DFT results

1. low-cristobalite SiO<sub>2</sub>(101) carrying 4.9 single (Q³) SiOH groups per 100 Å², reaction Al-O-H* + SiMe3(NMe2) → Al-O-SiMe3* + HNMe2 (next cycle's ligand exchange; following O-H* + AlMe3 → O-AlMe2* + CH4 and then O-AlMe2* + H2O → O-AlMe(OH)* + CH4 and then O-AlMe(OH)* + H2O → O-Al(OH)2* + CH4; the grafted Al is bonded to one O and one OH of the surface), 1.63 nm² supercell: HSE06-D3(BJ)//r2SCAN+rVV10 (remark: the saddle covers only a later part of the step; the starting surface has a lower form) calculated gap of the thin slab with its surface states (at the transition state) 4.69 eV
2. bare Ge(111), with adatoms and rest atoms (2×2), etch step F2(g) → 2 F (each on 1 Ge) (F2 breaking its F-F bond), 1.66 nm² cell: HSE06-D3(BJ)//r2SCAN+rVV10 (remark: its k-points omit Γ, so the gap may be too wide) calculated gap of the thin slab with its surface states (before the step) 0.86 eV, highest occupied level of the slab (before the step, relative to vacuum) -4.87 eV, lowest unoccupied level of the slab (before the step, relative to vacuum) -4.01 eV, calculated gap of the thin slab with its surface states (with the products adsorbed) 0.80 eV
3. β-Si3N4(0001) with 6.0 NH2 and 6.0 NH per nm², reaction N-Zr(NEtMe)3* + NH3 + NH3 → N-Zr(NH2)(NEtMe)2* + HNEtMe + NH3 (co-reactant's ligand exchange; following N-H* + Zr(NEtMe)4 → N-Zr(NEtMe)3* + HNEtMe; the grafted Zr is bonded to one NH and one NH2 of the surface), 1.50 nm² cell: HSE06-D3(BJ)//r2SCAN+rVV10 calculated gap of the thin slab with its surface states (before the step) 3.86 eV, highest occupied level of the slab (before the step, relative to vacuum) -4.83 eV, lowest unoccupied level of the slab (before the step, relative to vacuum) -0.97 eV, calculated gap of the thin slab with its surface states (at the transition state) 4.05 eV, calculated gap of the thin slab with its surface states (after the step, with any gaseous product gone) 4.09 eV, highest occupied level of the slab (after the step, with any gaseous product gone, relative to vacuum) -4.87 eV